First-principles data

tungsten disulfide (WS2), primary knock-on sulfur atom, 2H polytype, bonded to 3 W, 150-atom cell at 0 K, at r2SCAN+rVV10's lattice; r²SCAN molecular dynamics (remark: not checked against measurements); mean threshold displacement energy (for any lasting damage, over 6 random directions) 21.7 eV; mean threshold displacement energy (for a Frenkel pair, not necessarily of the struck atom, over 6 random directions) 21.7 eV